First-principles data

With mBEEF, we obtain for the (110) facet of dicopper trioxide (space group #43) (film thickness 3.7 Å) an electron affinity of 6.64 eV.